First-principles data

Within DFT (r2SCAN), USn [Pm-3m] is found to have a net magnetic moment μ of 1.82 μ_B/atom.
VMn2Si [P4/mmm] (under biaxial strain of -1.5% in the (001) plane) was studied in DFT (r2SCAN) (remark: doubtful), where its net magnetic moment μ equals 0.62 μ_B/atom.